Crystal; Symmetry; Case; Theory; Result
full-Heusler Co₂FeGe; -; Ag_Ge defect, 1 in 8; r²SCAN; "length of lattice vector a 5.707 angstrom; average bond length at the dopant site (8 nearest neighbors) 2.561 angstrom; lattice volume change on a per-atom basis 0.203 %"
RbPS₃; Immm; As_P defect, 1 in 8; r²SCAN; "length of lattice vector a 7.042 angstrom; cell length b 8.636 angstrom; unit-cell edge length c 9.375 angstrom; average bond length at the dopant site (4 nearest neighbors) 2.183 angstrom; lattice volume change on a per-atom basis 0.625 %"
CoNi2; -; (001) film, about 10 Å thick; PBEsol; "length of lattice vector a 3.475 angstrom; cell length b 3.475 angstrom; mean nearest-neighbor separation 2.403 angstrom; thickness d from the bottommost to the topmost atom 8.584 angstrom"
Ga₃InP₃As; R3m; Si_As defect, 1 in 4; r²SCAN; "length of lattice vector a 3.941 angstrom; unit-cell edge length c 39.38 angstrom; average bond length at the dopant site (4 nearest neighbors) 2.477 angstrom; lattice volume change on a per-atom basis -0.500 %"